Computed values

Within DFT (PBEsol), Ba2CuO3 (space group Immm) is found to have a near-Fermi-level density of states (DOS, window half-width ≈ 0.2 eV) of 0.114 states/eV per atom.
tetragonal BaSrRuO4 (space group I4mm) was studied in DFT (r2SCAN), where its atomic volume equals 14.3 Å³/atom.